| formula | case | theory | remark | result |
|---|---|---|---|---|
| Mg solute at the bcc Mo Σ5 (001) twist grain boundary | A = 0.99 nm² per solute | DFT-r2SCAN | only its sign was checked against measurements | change in Griffith work of interfacial separation per solute atom (Rice-Wang, negative if embrittling), solute kept at the site where cleavage finds it -1.33 eV; change in work of separation per unit area (solute left in its as-cleaved position) -0.21 J/m² |
| Ru at the Σ3 symmetric tilt boundary with (112) boundary plane and [1-10] tilt axis in fcc Rh | A = 0.71 nm² per solute | DFT-r2SCAN | only its sign was checked against measurements | effect of solute on work of separation, per solute atom, Rice-Wang (positive = cohesion-enhancing, negative = embrittling), ground-state solute site on either fracture surface -0.03 eV; work of separation with solute minus that without, per area (solute at the most stable site of either fracture surface) -0.01 J/m² |
| F interstitial at the coincidence-site-lattice interface between Al3Sc(111) and Ta-terminated TaN(0001) with the WC structure | one solute per 0.87 nm² of interface, lattice-matched at 1:4 surface cells with a 0° twist, mismatch strain of -1.6% and -1.6% taken up by TaN | RPBE | the same calculation in r2SCAN missed its lab check; an idealized interface, with no sites tried inside the TaN; the conductor would break within itself first | effect of solute on work of separation, per solute atom, Rice-Wang (positive = cohesion-enhancing, negative = embrittling), Al3Sc-side fracture surface carrying the solute -2.24 eV |
| Ti at the Rh(111)/TaN(0001) coincidence interface with Ta-terminated WC-type TaN | one solute per 1.00 nm² of interface, lattice-matched at 16:13 surface cells with a 13.9° twist, mismatch strain of 1.5% and 1.5% taken up by TaN | RPBE | the same calculation in r2SCAN missed its lab check; an idealized interface, with no sites tried inside the TaN; the conductor would break within itself first | effect of solute on work of separation, per solute atom, Rice-Wang (positive = cohesion-enhancing, negative = embrittling), Rh-side fracture surface carrying the solute -0.43 eV |
| Mo replacing Si at the Σ11 (113)[1-10] STGB in fluorite-structure CoSi2 | A = 0.94 nm² per solute | DFT-r2SCAN | not checked against measurements; the host has moments that may be an artifact; the fracture surfaces are metastable | effect of solute on work of separation, per solute atom, Rice-Wang (positive = cohesion-enhancing, negative = embrittling), ground-state solute site on either fracture surface -0.49 eV; work of separation with solute minus that without, per area (solute at the most stable site of either fracture surface) -0.08 J/m²; E_seg^FS (substitutional in bulk CoSi2 → lowest-energy site on either fracture surface, negative = bound) -0.76 eV |
| P on the Cu site at the (112)[1-10] symmetric tilt grain boundary in θ-CuAl2 | A = 0.83 nm² per solute | RPBE | not checked against measurements; the fracture surfaces are metastable | effect of solute on work of separation, per solute atom, Rice-Wang (positive = cohesion-enhancing, negative = embrittling), ground-state solute site on either fracture surface -1.33 eV |
| Cl substituting for W at the tetragonal WSi2(110)/Ta-terminated WC-type TaN(0001) coincidence interface | one solute per 0.71 nm² of interface, lattice-matched at 4:9 surface cells with a 0.2° twist, mismatch strain of 3.1% and 2.3% taken up by TaN | DFT-PBEsol | the same calculation in r2SCAN missed its lab check; an idealized interface, with no sites tried inside the TaN; the conductor would break within itself first | effect of solute on work of separation, per solute atom, Rice-Wang (positive = cohesion-enhancing, negative = embrittling), WSi2-side fracture surface carrying the solute -3.22 eV |
| S substituting for Al at the coincidence interface of RhAl(110) with O-terminated α-quartz SiO2(0001) | one solute atom per 1.25 nm², matched at 10:6 surface cells, rotated by 0°, SiO2 strained by 0.9% and -1.1% | DFT-r2SCAN | this method missed its lab check; an idealized interface, with no sites tried inside the SiO2; the partner has distorted; a lower structure may exist; the conductor would break within itself first; the fracture surfaces are metastable; the bare oxygen-rich face may have a lower form | effect of solute on work of separation, per solute atom, Rice-Wang (positive = cohesion-enhancing, negative = embrittling), RhAl-side fracture surface carrying the solute -3.48 eV; solute effect on work of separation, ΔW_sep per unit area, solute on the RhAl cleavage surface -0.44 J/m² |